First-principles data

Within HSE06, substitutional F on the O site paired with substitutional La on the Hf site in monoclinic hafnium oxide (charge -1, spin 1/2, on the O site with 3 Hf at a mean 2.08 Å, about C1 symmetry, nucleus: Hf with 6 O at 2.07 to 2.28 Å and 1 F at 2.12 Å, with the most spin) (remark: hardly checked against measurements for such a metal; this charge is never the stable one; the orbital term is left out, and may be large; the isotropic part lacks core polarization) is found to have a principal ¹⁷⁷Hf hyperfine value (smallest in size) of 8.03 MHz, a principal ¹⁷⁷Hf hyperfine value (middle in size) of -10.7 MHz and a principal ¹⁷⁷Hf hyperfine value (largest in size) of -18.2 MHz. Within RPBE//r2SCAN+rVV10, the etch step (*N)(*O)2Si(NH2) + HF(g) → (*N)(*O)2SiF + NH3(g) (HF replacing NH2, with a neighbouring group of the surface as the proton's relay) on amorphous Si2N2O with 1.7 NH2, 3.4 OH and 3.4 NH per nm² (at the Si that starts bonded to O at 1.63, O at 1.64, N at 1.71 and N at 1.72 Å, whose 1.71 Å bond breaks, 1.18 nm² cell) (remark: r2SCAN+rVV10 missed its lab check on barriers; its edge-sharing tetrahedra may be unusually reactive; one patch of a glass that a learned potential made; one site of one small amorphous model; the surface is metastable, as it has a lower form) is found to have an activation barrier (from the adsorbed state) of 1.00 eV, a transition-state energy (relative to the separated reactants) of 0.39 eV and a reverse barrier (from the adsorbed products) of 1.43 eV. Within HSE06, In on Ge's site next to a vacancy of Ge in diamond-cubic Ge in Fd-3m (at the measured lattice, charge -2, spin 1/2, about C2h symmetry, nucleus: Ge with 4 Ge at 2.44 to 2.45 Å, 4.13 Å from the atom with the most spin, mean of 4 alike, the higher in isotropic coupling's size of 2 such) (remark: probably depends on the cell's size; sensitive to the k-mesh) is found to have a net spin on the atom (in its Voronoi cell) of 0.015 electrons, a net s spin on the atom (in its PAW sphere) of 0.001 electrons and a net p spin on the atom (in its PAW sphere) of 0.009 electrons. The band of the O-H stretch of weakly hydrogen-bonded OH bonded to Si (one mode per cell) at the reacting site before the step O-SiMe3* + SiH2(NEt2)2 → O-SiH2(NEt2)* + SiMe3(NEt2) (earlier: SiMe3(NMe2) binds at O-H and loses NMe2 as HNMe2) on OH-terminated α-cristobalite SiO2(101) with 4.9 single Si-OH groups per nm² (in-plane cell area of 1.6 nm²) was studied in r2SCAN+rVV10 (remark: such values missed their lab check in r2SCAN+rVV10), where its harmonic wavenumber equals 3695 cm-1 and its harmonic wavenumber with D in place of H equals 2691 cm-1. Within HSE06-D3(BJ)//r2SCAN+rVV10, the reaction GeCl3* + H* → GeCl2* + HCl(g) (elimination from an adsorbed fragment; the group's Cl leaves with the other site's H) at the two atoms of one dimer (Si-GeCl3 and Si-H) on otherwise H-terminated Si(001)-(2×1) (in-plane supercell area of 2.36 nm²) (remark: its k-points omit Γ, so the gap may be too wide) is found to have a computed gap of the thin slab with its surface states (before the step) of 2.39 eV, a highest occupied level of the slab (before the step, relative to vacuum) of -5.94 eV and a lowest unoccupied level of the slab (before the step, relative to vacuum) of -3.55 eV. Si3H8 adsorbed on Si-terminated MnP-type RhSi(011) (axes b < a < c) precovered with 8.8 Cl per nm² (1.58 nm² cell) was studied in RPBE//rev-vdW-DF2 (remark: the same calculation in rev-vdW-DF2 missed its lab check on clean surfaces; an adsorbed state may be short-lived; it may split as it lands), where its change in adsorption energy from the clean surface (positive if weaker) equals 0.79 eV. Within PBEsol on r2SCAN geometries, Co migration by the vacancy mechanism in PtAl2 in Fm-3m (on Al's site, paired with a vacancy of Al) (remark: not checked against measurements; activation energies built on it missed their lab check) is found to have a migration barrier (along [1-10]) of 1.39 eV, a upper bound on the migration barrier (in all three dimensions) of 1.41 eV and a top of the highest hop in which the guest moves (above the lowest guest-vacancy pair) of 1.39 eV. diffusion of Zr along the (10-12)[1-210] symmetric tilt GB in hcp Ru was studied in r2SCAN (remark: this method missed its lab check), where its segregation energy from its most stable site in bulk Ru (negative if bound) equals -1.01 eV.